First-principles data

Crystal, Theory, Remark, BDE at 0 K [eV]
Mn(CO)2 + CO dissociation channel of the isolated Mn(CO)3 molecule, ωB97M-V//ωB97X-D3(BJ), not checked against measurements, 0.90
gas-phase dissociation styrene → C8H7 (SMILES [CH]=Cc1ccccc1) + H, PBE0-D3(BJ)//ωB97X-D3(BJ), not checked against measurements, 4.58